Computed values

The (Si<sub>As</sub>–V<sub>As</sub>) defect complex in zinc blende GaAs (net spin 1 μB at charge +1 and 0 μB at charge 0) was studied in DD-r2SCAN (remark: one charge is never the lowest (negative U); other motions may carry the capture; one vibration describes it poorly; from an extrapolated curve; such barriers missed their lab check, and real ones can be far lower), where its Marcus capture barrier (electron capture at charge +1) equals 0.10 eV.
Within HSE06, the (Si<sub>Zn</sub>–V<sub>O</sub>) defect complex in zincite (ZnO) (net spin 1 μB at charge +3 and 0 μB at charge +2) (remark: one charge is never the lowest (negative U); the pair isn't bound at some charges; such barriers missed their lab check, and real ones can be far lower) is found to have a Marcus capture barrier (electron capture at charge +3) of 0.03 eV, a classical capture barrier from the configuration-coordinate curves (hole capture at charge +2) of 0.01 eV and a Marcus capture barrier (hole capture at charge +2) of 0.01 eV.
Within HSE06, the (C<sub>Si</sub>–Te<sub>Si</sub>) defect complex in c-Si (net spin 1 μB at charge +1 and 0 μB at charge 0) (remark: such barriers missed their lab check, and real ones can be far lower) is found to have a Marcus capture barrier (electron capture at charge +1) of 0.52 eV, a classical capture barrier from the configuration-coordinate curves (hole capture at charge 0) of 0.48 eV and a Marcus capture barrier (hole capture at charge 0) of 0.33 eV.
Within HSE06, Mn<sub>Ga</sub> in zinc blende GaP (F-43m) (net spin 4 μB at charge 0 and 5 μB at charge -1) (remark: such barriers missed their lab check, and real ones can be far lower) is found to have a Marcus capture barrier (hole capture at charge -1) of 0.08 eV.
The (V<sub>In</sub>–F<sub>i</sub>) defect complex in bixbyite In<sub>2</sub>O<sub>3</sub> (on the In site with 6 O neighbours at a mean 2.19 Å, net spin 2 μB at charge 0 and 1 μB at charge -1) was studied in DD-r2SCAN (remark: the same atoms are lower as another defect; one charge is never the lowest (negative U); from an extrapolated curve; such barriers missed their lab check, and real ones can be far lower), where its Marcus capture barrier (electron capture at charge 0) equals 0.06 eV.
Cr on Ti's site in anatase TiO2 (I41/amd) (net spin 1 μB at charge +1 and 2 μB at charge 0) was studied in r²SCAN (remark: the host also self-traps holes; such barriers missed their lab check, and real ones can be far lower), where its Marcus capture barrier (hole capture at charge 0) equals 0.00 eV.
N<sub>i</sub> in ordered Hf<sub>0.5</sub>Zr<sub>0.5</sub>O<sub>2</sub> (Pc) (net spin 0 μB at charge +5 and 1 μB at charge +4, in a metastable form at charge +5) was studied in HISS (remark: a lower electronic state was found; one charge is never the lowest (negative U); an unsure charge correction; other motions may carry the capture; a lower structure may be missing; such barriers missed their lab check, and real ones can be far lower), where its Marcus capture barrier (electron capture at charge +5) equals 2.48 eV.
Sr<sub>Zr</sub> in monoclinic ZrO<sub>2</sub> (P2<sub>1</sub>/c) (net spin 1 μB at charge -1 and 0 μB at charge -2) was studied in r²SCAN (remark: one charge is never the lowest (negative U); from an extrapolated curve; such barriers missed their lab check, and real ones can be far lower), where its Marcus capture barrier (electron capture at charge -1) equals 1.36 eV.
Within r²SCAN, Ag on In's site in zinc-blende InP (F-43m) (net spin 2 μB at charge 0 and 1 μB at charge -1) (remark: such barriers missed their lab check, and real ones can be far lower) is found to have a Marcus capture barrier (electron capture at charge 0) of 1.54 eV and a Marcus capture barrier (hole capture at charge -1) of 0.10 eV.
Ni<sub>Y</sub> in cubic Y<sub>2</sub>O<sub>3</sub> (Ia-3) (on the Y site with 6 O neighbours at a mean 2.28 Å, net spin 2 μB at charge -1 and 1 μB at charge -2, in a metastable form at charge -1) was studied in HSE06 (remark: one vibration describes it poorly; the host also self-traps holes; such barriers missed their lab check, and real ones can be far lower), where its Marcus capture barrier (hole capture at charge -2) equals 1.22 eV.
Re<sub>Ga</sub> in monoclinic Ga<sub>2</sub>O<sub>3</sub> (on the Ga site with 6 O neighbours at a mean 2.00 Å, net spin 2 μB at charge +2 and 3 μB at charge +1) was studied in DD-r2SCAN (remark: the carrier changes its orbital on the way; the host also self-traps holes; such barriers missed their lab check, and real ones can be far lower), where its Marcus capture barrier (hole capture at charge +1) equals 0.33 eV.
Within r²SCAN, the (P<sub>Si</sub>–V<sub>N</sub>) defect complex in β-Si<sub>3</sub>N<sub>4</sub> (on the N site with 3 Si neighbours at a mean 1.74 Å, net spin 1 μB at charge -1 and 0 μB at charge -2) (remark: one charge is never the lowest (negative U); other motions may carry the capture; the carrier changes its orbital on the way; such barriers missed their lab check, and real ones can be far lower) is found to have a Marcus capture barrier (hole capture at charge -2) of 1.02 eV.
Within DD-r2SCAN, the (Mg<sub>Si</sub>–Li<sub>i</sub>) defect complex in α-quartz SiO<sub>2</sub> (net spin 1 μB at charge 0 and 0 μB at charge -1) (remark: such barriers missed their lab check, and real ones can be far lower) is found to have a Marcus capture barrier (hole capture at charge -1) of 0.82 eV.
Within HISS, the (B<sub>C</sub>–V<sub>Si</sub>) defect complex in 4H-SiC (on the hexagonal site of Si and the quasi-cubic site of C, net spin 1 μB at charge 0 and 2 μB at charge -1, in a metastable form at charge 0) (remark: the same atoms are lower as another defect; may be a broken-symmetry spin state; such barriers missed their lab check, and real ones can be far lower) is found to have a Marcus capture barrier (hole capture at charge -1) of 1.24 eV.
Within DD-r2SCAN, C<sub>O</sub> in hexagonal La<sub>2</sub>O<sub>3</sub> (P-3m1) (net spin 0 μB at charge +4 and 1 μB at charge +3, in a metastable form at charge +4) (remark: one charge is never the lowest (negative U); such barriers missed their lab check, and real ones can be far lower) is found to have a Marcus capture barrier (electron capture at charge +4) of 0.48 eV.
Within HISS, Tc on Mg's site in MgO (Fm-3m) (net spin 3 μB at charge +2 and 2 μB at charge +1) (remark: the carrier changes its orbital on the way; such barriers missed their lab check, and real ones can be far lower) is found to have a Marcus capture barrier (electron capture at charge +2) of 1.99 eV, a classical capture barrier from the configuration-coordinate curves (hole capture at charge +1) of 0.98 eV and a Marcus capture barrier (hole capture at charge +1) of 0.90 eV.
Within HISS, the (As<sub>Ge</sub>–P<sub>Ge</sub>) defect complex in α-Ge (net spin 1 μB at charge +1 and 0 μB at charge 0, in a metastable form at charge 0) (remark: the pair isn't bound at some charges; such barriers missed their lab check, and real ones can be far lower) is found to have a Marcus capture barrier (electron capture at charge +1) of 0.11 eV, a classical capture barrier from the configuration-coordinate curves (hole capture at charge 0) of 0.21 eV and a Marcus capture barrier (hole capture at charge 0) of 0.20 eV.
Within HISS, Ni<sub>Si</sub> in sinoite (Si<sub>2</sub>N<sub>2</sub>O) (net spin 3 μB at charge -1 and 2 μB at charge -2) (remark: such barriers missed their lab check, and real ones can be far lower) is found to have a Marcus capture barrier (electron capture at charge -1) of 2.23 eV, a classical capture barrier from the configuration-coordinate curves (hole capture at charge -2) of 2.06 eV and a Marcus capture barrier (hole capture at charge -2) of 1.87 eV.
Within HISS, the (Si<sub>Al</sub>–V<sub>Al</sub>) defect complex in wurtzite AlN (net spin 3 μB at charge +1 and 2 μB at charge 0) (remark: the spin is unsure; such barriers missed their lab check, and real ones can be far lower) is found to have a Marcus capture barrier (hole capture at charge 0) of 0.34 eV.
Within DD-r2SCAN, Re<sub>Al</sub> in α-Al<sub>2</sub>O<sub>3</sub> (net spin 1 μB at charge +3 and 2 μB at charge +2) (remark: the carrier changes its orbital on the way; such barriers missed their lab check, and real ones can be far lower) is found to have a Marcus capture barrier (hole capture at charge +2) of 0.07 eV.
Pd<sub>Ga</sub> in CuAu-I ordered In<sub>0.5</sub>Ga<sub>0.5</sub>As (P-4m2) (net spin 1 μB at charge 0 and 0 μB at charge -1) was studied in r²SCAN (remark: one charge would lose its carrier to a band; from an extrapolated curve; such barriers missed their lab check, and real ones can be far lower), where its Marcus capture barrier (electron capture at charge 0) equals 0.03 eV, its classical capture barrier from the configuration-coordinate curves (hole capture at charge -1) equals 0.10 eV and its Marcus capture barrier (hole capture at charge -1) equals 0.10 eV.
Within DD-r2SCAN, the (La<sub>Hf</sub>–Cu<sub>i</sub>) defect complex in baddeleyite-type HfO<sub>2</sub> (net spin 1 μB at charge +1 and 0 μB at charge 0) (remark: one vibration describes it poorly; the host also self-traps holes; such barriers missed their lab check, and real ones can be far lower) is found to have a Marcus capture barrier (hole capture at charge 0) of 0.37 eV.
S<sub>Zn</sub> in zinc blende ZnS (net spin 1 μB at charge +1 and 0 μB at charge 0) was studied in HSE06 (remark: the carrier changes its orbital on the way; such barriers missed their lab check, and real ones can be far lower), where its Marcus capture barrier (hole capture at charge 0) equals 0.01 eV.
Within HISS, V<sub>Be</sub> in wurtzite BeO (net spin 1 μB at charge -1 and 0 μB at charge -2) (remark: such barriers missed their lab check, and real ones can be far lower) is found to have a Marcus capture barrier (hole capture at charge -2) of 0.38 eV.